DFT results

Formula & Case & Method & Remark & Result \\
\hline
SiH₂OH(ads) → SiHOH(ads) + H(ads) on the Ru(10-11) surface & - & rev-vdW-DF2 & not checked against measurements & reaction energy (each species adsorbed separately) -0.36 eV \\
SiFI(ads) on PtSi(011) (b < a < c setting) with outermost Si layer & - & r²SCAN+rVV10//rev-vdW-DF2 & the same calculation in rev-vdW-DF2 missed its lab check & formation energy (against HF(g), SiH4(g), HI(g) and H2(g)) -2.72 eV \\
180° ferroelectric domain wall parallel to (100) in the polar orthorhombic (Pca2_1) phase of HfO₂ & with the tetragonal pattern reversed and the polar layers in register, at +2% biaxial strain across the polar axis & GGA-PBEsol & not checked against measurements & wall energy 335.2 mJ/m²; barrier for the whole wall to move one step (with oxygen crossing the cation plane) 23.3 mJ/m²; change in polarization across the wall (with oxygen crossing the cation plane) 140.6 μC/cm² \\
tetragonal BaTiO₃(001) film (space group P4mm) between two short-circuited RuO₂-terminated SrRuO₃(001) electrodes & 9 cation planes thick, ending in BaO, cubic perovskite SrRuO3 strained to fit the film, abrupt single-domain model, polarity named as it started & TASK on r²SCAN+rVV10 geometries & the same calculation in HSE06 missed its lab check; the film is so thin that its interfaces distort its middle; the film lost most of its polarization as it relaxed & electron barrier (interface that the polarization points away from) 0.89 eV; electron barrier (interface that the polarization points toward) 0.82 eV; hole barrier (interface that the polarization points away from) 1.68 eV; hole barrier (interface that the polarization points toward) 1.75 eV \\